DFT results

Ge0.06Si0.36Sb0.06Te0.52 glass was studied in r²SCAN+rVV10 (remark: a learned potential made the glass), where its density (d) equals 4.483 g/cm^3, its elastic modulus equals 24.4 GPa, its average atomic coordination equals 2.90, its avg. bond length equals 2.553 Å and its formation energy per atom equals 0.0522 eV/atom.

Within r²SCAN+rVV10, Si0.67B0.33O1.835 glass (remark: a learned potential made the glass) is found to have a density (d) of 2.129 g/cm^3, an elastic modulus of 51.2 GPa, a mean cation coordination number of 3.65, an avg. bond length of 1.551 Å and a formation energy per atom of -2.84 eV/atom.

Si0.82Mg0.12Al0.06O1.85 glass was studied in r²SCAN+rVV10 (remark: a learned potential made the glass), where its density (d) equals 2.331 g/cm^3, its elastic modulus equals 73.9 GPa, its mean cation coordination number equals 4.06, its avg. bond length equals 1.683 Å and its formation energy per atom equals -2.96 eV/atom.

Ge0.1Te0.05Se0.85 glass was studied in r²SCAN+rVV10 (remark: a learned potential made the glass), where its density (d) equals 4.279 g/cm^3, its elastic modulus equals 11.8 GPa, its average atomic coordination equals 2.21, its avg. bond length equals 2.390 Å and its formation energy per atom equals 0.00396 eV/atom.